- trigonal SnGe2SeTe2(11-20) surface [No. 156], 8.4 Å film: LDA surface energy 0.36 J/m²
- orthorhombic Li2Mg intermetallic [No. 63], (100) surface plane, 4.9 Å film: PBEsol (remark: doubtful: it includes the strain energy of another functional's geometry) surface energy 0.51 J/m²
- Cr3B4 [Immm], (100) surface, 4.4 Å film: r2SCAN+rVV10 (remark: doubtful: it includes the strain energy of another functional's geometry) surface energy 4.18 J/m²
- cubic zirconium(111) surface [No. 225], 10.3 Å film: PBEsol surface energy 1.69 J/m² [measured: Zr (α (hcp), P63/mmc): mean surface energy 1.9 J/m²]
- tetragonal BiAgOTe(100) surface [No. 129], 4.1 Å film: PBE (remark: doubtful: it includes the strain energy of another functional's geometry) surface energy 0.36 J/m²
- tetragonal hafnia(100) surface, 5.3 Å film: PBE (remark: doubtful: it includes the strain energy of another functional's geometry) surface energy 1.65 J/m²
- orthorhombic Ga3P2As(010) surface [No. 44], 17.8 Å film: PET-OMat-S (machine-learned potential) surface energy 0.73 J/m²
- rhombohedral tin lead silicide (Sn2PbSi) [No. 160], (11-20) surface plane, 4.5 Å film: PBEsol surface energy 0.54 J/m²
- HfW5N6 [P-31m], (10-10) surface, 13.0 Å film: PBE surface energy 2.32 J/m²
- rhombohedral ordered YSc0.5In0.5N2(11-20) surface [No. 166], 8.4 Å film: SevenNet-l3i5 (machine-learned potential) surface energy 1.91 J/m²
- gamma-zirconium monohydride(101) surface [No. 131], 5.4 Å film: PBEsol (remark: doubtful: it includes the strain energy of another functional's geometry) surface energy 1.72 J/m²
- khatyrkite (CuAl2), (101) surface plane, 3.8 Å film: LDA (remark: doubtful: it includes the strain energy of another functional's geometry) surface energy 1.38 J/m²
- tetragonal ordered In0.5Ga0.5N(110) surface [No. 122], 3.4 Å film: PBEsol (remark: doubtful: it includes the strain energy of another functional's geometry) surface energy 1.35 J/m²
- ZrPtSi [F-43m], (110) surface, 8.6 Å film: PET-OMat-S+D3(BJ) (machine-learned potential) surface energy 2.39 J/m²
- orthorhombic CaBi2 intermetallic [No. 63], (001) surface plane, 9.1 Å film: PBEsol+D3(BJ) (remark: doubtful: it includes the strain energy of another functional's geometry) surface energy 0.95 J/m²
- monoclinic LuZrAu4 intermetallic [No. 12], (100) surface plane, 13.3 Å film: r2SCAN (remark: doubtful: it includes the strain energy of another functional's geometry) surface energy 1.59 J/m²
- orthorhombic iron tetraboride(010) surface, 7.9 Å film: r2SCAN (remark: doubtful: it includes the strain energy of another functional's geometry) surface energy 3.82 J/m²
- orthorhombic lithium thiogallate(100) surface [No. 31], 17.1 Å film: r2SCAN (remark: doubtful: it includes the strain energy of another functional's geometry) surface energy 0.40 J/m²
- InAlSb2 [P3m1], (11-20) surface, 8.9 Å film: rSCAN (remark: doubtful: it includes the strain energy of another functional's geometry) surface energy 0.44 J/m²
- rhombohedral AlGa4N3P2(11-20) surface [No. 160], 6.8 Å film: r2SCAN (remark: doubtful: it includes the strain energy of another functional's geometry) surface energy 0.63 J/m²
- monoclinic TaNSe(010) surface [No. 14], 11.5 Å film: PET-OMat-S (machine-learned potential) surface energy 0.50 J/m²
- trigonal AgIn intermetallic [No. 156], (11-20) surface plane, 8.2 Å film: optB88-vdW (remark: doubtful: it includes the strain energy of another functional's geometry) surface energy 0.54 J/m²
- Pt2Ga3 [P-3m1], (0001) surface, 10.5 Å film: PBEsol surface energy 1.23 J/m²
- tetragonal W2Ga5 intermetallic [No. 127], (100) surface plane, 4.5 Å film: r2SCAN+rVV10 (remark: doubtful: it includes the strain energy of another functional's geometry) surface energy 1.68 J/m²